Sr2TaN3 (space group Cmc21) was studied in r²SCAN shifted to the HSE06 gap, where its onset of direct absorption at 1 per μm equals 3.76 eV, its theoretical onset above band gap equals 0.48 eV, its onset of direct absorption at 10 per μm equals 4.17 eV, its direct absorption at 589 nm equals 0.00 per μm and its efficiency of an ideal solar cell 0.5 μm thick by direct absorption equals 0.5 %. Within r²SCAN+rVV10 shifted to the HSE06 gap, C8H12FeK2N12 (space group R-3) is found to have an onset of direct absorption at 1 per μm of 5.74 eV, a theoretical onset above band gap of 0.00 eV, an onset of direct absorption at 10 per μm of 5.81 eV, a direct absorption at 589 nm of 0.00 per μm and an efficiency of an ideal solar cell 0.5 μm thick by direct absorption of 0.0 %. Within r²SCAN+rVV10 shifted to the HSE06 gap, NpOBr (space group P4/nmm) is found to have an onset of direct absorption at 1 per μm of 2.86 eV, a theoretical onset above band gap of 0.19 eV, an onset of direct absorption at 10 per μm of 2.87 eV, a direct absorption at 589 nm of 0.00 per μm and an efficiency of an ideal solar cell 0.5 μm thick by direct absorption of 5.8 %. Ra3Y4O9 (space group R32) was studied in r²SCAN shifted to the HSE06 gap, where its onset of direct absorption at 1 per μm equals 4.58 eV, its theoretical onset above band gap equals 0.20 eV, its onset of direct absorption at 10 per μm equals 5.10 eV, its direct absorption at 589 nm equals 0.00 per μm and its efficiency of an ideal solar cell 0.5 μm thick by direct absorption equals 0.0 %. Within r²SCAN shifted to the HSE06 gap, RbNp(PO4)2 (space group C2/m) is found to have an onset of direct absorption at 1 per μm of 3.23 eV, a theoretical onset above band gap of 0.21 eV, an onset of direct absorption at 10 per μm of 4.12 eV, a direct absorption at 589 nm of 0.00 per μm and an efficiency of an ideal solar cell 0.5 μm thick by direct absorption of 2.5 %. Within r²SCAN+rVV10 shifted to the HSE06 gap, C4H13NO6P2Zn (space group P-1) is found to have an onset of direct absorption at 1 per μm of 7.08 eV, a theoretical onset above band gap of 0.17 eV, an onset of direct absorption at 10 per μm of 7.94 eV, a direct absorption at 589 nm of 0.00 per μm and an efficiency of an ideal solar cell 0.5 μm thick by direct absorption of 0.0 %. Within r²SCAN shifted to the HSE06 gap + spin-orbit coupling, dilead oxide carbonate (space group P212121) is found to have an onset of direct absorption at 1 per μm of 4.29 eV, a theoretical onset above band gap of 0.09 eV, an onset of direct absorption at 10 per μm of 4.53 eV, a direct absorption at 589 nm of 0.00 per μm and an efficiency of an ideal solar cell 0.5 μm thick by direct absorption of 0.0 %. MgMn4O4F6 (space group P1) was studied in r²SCAN+U shifted to the HSE06 gap, where its onset of direct absorption at 1 per μm equals 3.59 eV, its theoretical onset above band gap equals 0.10 eV, its onset of direct absorption at 10 per μm equals 4.34 eV, its direct absorption at 589 nm equals 0.00 per μm and its efficiency of an ideal solar cell 0.5 μm thick by direct absorption equals 0.9 %. niobium dioxychloride (space group Pnma) was studied in r²SCAN+rVV10 shifted to the HSE06 gap, where its onset of direct absorption at 1 per μm equals 3.56 eV, its theoretical onset above band gap equals 0.11 eV, its onset of direct absorption at 10 per μm equals 3.89 eV, its direct absorption at 589 nm equals 0.00 per μm and its efficiency of an ideal solar cell 0.5 μm thick by direct absorption equals 0.9 %. Within r²SCAN+U+rVV10 shifted to the HSE06 gap, Hg3MnO2F6 (space group P-3m1) is found to have an onset of direct absorption at 1 per μm of 4.04 eV, a theoretical onset above band gap of 0.25 eV, an onset of direct absorption at 10 per μm of 4.21 eV, a direct absorption at 589 nm of 0.00 per μm and an efficiency of an ideal solar cell 0.5 μm thick by direct absorption of 0.0 %. Within r²SCAN shifted to the HSE06 gap, cadmium sulphite (space group P21/c) is found to have an onset of direct absorption at 1 per μm of 5.26 eV, a theoretical onset above band gap of 0.34 eV, an onset of direct absorption at 10 per μm of 5.56 eV, a direct absorption at 589 nm of 0.00 per μm and an efficiency of an ideal solar cell 0.5 μm thick by direct absorption of 0.0 %. BaCa2MoO6 (space group R-3) was studied in r²SCAN shifted to the HSE06 gap, where its onset of direct absorption at 1 per μm equals 4.14 eV, its theoretical onset above band gap equals 0.14 eV, its onset of direct absorption at 10 per μm equals 4.34 eV, its direct absorption at 589 nm equals 0.00 per μm and its efficiency of an ideal solar cell 0.5 μm thick by direct absorption equals 0.0 %. Within r²SCAN shifted to the HSE06 gap, RbLa(CO3)2 (space group C2/c) is found to have an onset of direct absorption at 1 per μm of 6.43 eV, a theoretical onset above band gap of 0.29 eV, an onset of direct absorption at 10 per μm of 6.89 eV, a direct absorption at 589 nm of 0.00 per μm and an efficiency of an ideal solar cell 0.5 μm thick by direct absorption of 0.0 %. CaV2O5 (space group Pmmn) was studied in r²SCAN+U shifted to the HSE06 gap, where its onset of direct absorption at 1 per μm equals 3.36 eV, its theoretical onset above band gap equals 0.03 eV, its onset of direct absorption at 10 per μm equals 3.77 eV, its direct absorption at 589 nm equals 0.00 per μm and its efficiency of an ideal solar cell 0.5 μm thick by direct absorption equals 1.8 %. Within r²SCAN+rVV10 shifted to the HSE06 gap, Sn2ICl3 (space group C2/m) is found to have an onset of direct absorption at 1 per μm of 3.23 eV, a theoretical onset above band gap of 0.12 eV, an onset of direct absorption at 10 per μm of 3.91 eV, a direct absorption at 589 nm of 0.00 per μm and an efficiency of an ideal solar cell 0.5 μm thick by direct absorption of 2.4 %. Within r²SCAN shifted to the HSE06 gap, Tm2O3 (space group C2/m) (remark: 4f levels left out) is found to have an onset of direct absorption at 1 per μm of 6.00 eV, a theoretical onset above band gap of 0.23 eV, an onset of direct absorption at 10 per μm of 6.61 eV, a direct absorption at 589 nm of 0.00 per μm and an efficiency of an ideal solar cell 0.5 μm thick by direct absorption of 0.0 %. Within r²SCAN shifted to the HSE06 gap, calcium carbonate (space group P-1) is found to have an onset of direct absorption at 1 per μm of 7.23 eV, a theoretical onset above band gap of 0.41 eV, an onset of direct absorption at 10 per μm of 8.26 eV, a direct absorption at 589 nm of 0.00 per μm and an efficiency of an ideal solar cell 0.5 μm thick by direct absorption of 0.0 %. Ba2LaPaS6 (space group P21/c) was studied in r²SCAN+rVV10 shifted to the HSE06 gap, where its onset of direct absorption at 1 per μm equals 3.35 eV, its theoretical onset above band gap equals 0.12 eV, its onset of direct absorption at 10 per μm equals 3.49 eV, its direct absorption at 589 nm equals 0.00 per μm and its efficiency of an ideal solar cell 0.5 μm thick by direct absorption equals 2.1 %. Within r²SCAN+U shifted to the HSE06 gap, ZnCrF6 (space group R-3) is found to have an onset of direct absorption at 1 per μm of 3.23 eV, a theoretical onset above band gap of 0.14 eV, an onset of direct absorption at 10 per μm of 4.99 eV, a direct absorption at 589 nm of 0.00 per μm and an efficiency of an ideal solar cell 0.5 μm thick by direct absorption of 1.8 %. BePH3 (space group C2) was studied in r²SCAN+rVV10 shifted to the HSE06 gap, where its onset of direct absorption at 1 per μm equals 4.92 eV, its theoretical onset above band gap equals 0.81 eV, its onset of direct absorption at 10 per μm equals 5.13 eV, its direct absorption at 589 nm equals 0.00 per μm and its efficiency of an ideal solar cell 0.5 μm thick by direct absorption equals 0.0 %. K2GeSi3O9 (space group P63/m) was studied in r²SCAN shifted to the HSE06 gap, where its onset of direct absorption at 1 per μm equals 7.48 eV, its theoretical onset above band gap equals 1.19 eV, its onset of direct absorption at 10 per μm equals 8.05 eV, its direct absorption at 589 nm equals 0.00 per μm and its efficiency of an ideal solar cell 0.5 μm thick by direct absorption equals 0.0 %. Within r²SCAN+U shifted to the HSE06 gap, FrCoAlF6 (space group Imma) is found to have an onset of direct absorption at 1 per μm of 6.13 eV, a theoretical onset above band gap of 0.95 eV, an onset of direct absorption at 10 per μm of 8.79 eV, a direct absorption at 589 nm of 0.00 per μm and an efficiency of an ideal solar cell 0.5 μm thick by direct absorption of 0.0 %. Within r²SCAN shifted to the HSE06 gap, NaSr2CmTi4O12 (space group P-42m) is found to have an onset of direct absorption at 1 per μm of 3.71 eV, a theoretical onset above band gap of 0.31 eV, an onset of direct absorption at 10 per μm of 4.06 eV, a direct absorption at 589 nm of 0.00 per μm and an efficiency of an ideal solar cell 0.5 μm thick by direct absorption of 0.8 %. Within r²SCAN+rVV10 shifted to the HSE06 gap, CsTlSiSe3 (space group P-1) is found to have an onset of direct absorption at 1 per μm of 2.95 eV, a theoretical onset above band gap of 0.34 eV, an onset of direct absorption at 10 per μm of 3.21 eV, a direct absorption at 589 nm of 0.00 per μm and an efficiency of an ideal solar cell 0.5 μm thick by direct absorption of 4.5 %. Within r²SCAN+rVV10 shifted to the HSE06 gap, Cs2Ho2HfS6 (space group C2/m) (remark: 4f levels left out) is found to have an onset of direct absorption at 1 per μm of 3.64 eV, a theoretical onset above band gap of 0.73 eV, an onset of direct absorption at 10 per μm of 3.83 eV, a direct absorption at 589 nm of 0.00 per μm and an efficiency of an ideal solar cell 0.5 μm thick by direct absorption of 0.7 %. K2InGaBr4 (space group P2/m) was studied in r²SCAN+rVV10 shifted to the HSE06 gap, where its onset of direct absorption at 1 per μm equals 3.60 eV, its theoretical onset above band gap equals 0.29 eV, its onset of direct absorption at 10 per μm equals 4.12 eV, its direct absorption at 589 nm equals 0.00 per μm and its efficiency of an ideal solar cell 0.5 μm thick by direct absorption equals 1.1 %. C26H39Cl2N2O4Y (space group C2) was studied in r²SCAN+rVV10 shifted to the HSE06 gap, where its onset of direct absorption at 1 per μm equals 4.45 eV, its theoretical onset above band gap equals 0.41 eV, its onset of direct absorption at 10 per μm equals 4.51 eV, its direct absorption at 589 nm equals 0.00 per μm and its efficiency of an ideal solar cell 0.5 μm thick by direct absorption equals 0.0 %. Rb2CoO3 (space group Cmce) was studied in r²SCAN+U shifted to the HSE06 gap, where its onset of direct absorption at 1 per μm equals 3.11 eV, its theoretical onset above band gap equals 0.02 eV, its onset of direct absorption at 10 per μm equals 3.14 eV, its direct absorption at 589 nm equals 0.00 per μm and its efficiency of an ideal solar cell 0.5 μm thick by direct absorption equals 3.3 %. RbLi2BiCl6 (space group R-3) was studied in r²SCAN+rVV10 shifted to the HSE06 gap, where its onset of direct absorption at 1 per μm equals 4.81 eV, its theoretical onset above band gap equals 0.03 eV, its onset of direct absorption at 10 per μm equals 4.98 eV, its direct absorption at 589 nm equals 0.00 per μm and its efficiency of an ideal solar cell 0.5 μm thick by direct absorption equals 0.0 %. Within r²SCAN shifted to the HSE06 gap, Mg2InTaO6 (space group R3) is found to have an onset of direct absorption at 1 per μm of 5.79 eV, a theoretical onset above band gap of 0.26 eV, an onset of direct absorption at 10 per μm of 5.98 eV, a direct absorption at 589 nm of 0.00 per μm and an efficiency of an ideal solar cell 0.5 μm thick by direct absorption of 0.0 %. RbAu2F7 (space group C2/c) was studied in r²SCAN shifted to the HSE06 gap, where its onset of direct absorption at 1 per μm equals 4.17 eV, its theoretical onset above band gap equals 0.23 eV, its onset of direct absorption at 10 per μm equals 4.73 eV, its direct absorption at 589 nm equals 0.00 per μm and its efficiency of an ideal solar cell 0.5 μm thick by direct absorption equals 0.0 %. Within r²SCAN+rVV10 shifted to the HSE06 gap, C7H11N3O5 (space group P21) is found to have an onset of direct absorption at 1 per μm of 6.14 eV, a theoretical onset above band gap of 0.07 eV, an onset of direct absorption at 10 per μm of 6.17 eV, a direct absorption at 589 nm of 0.00 per μm and an efficiency of an ideal solar cell 0.5 μm thick by direct absorption of 0.0 %.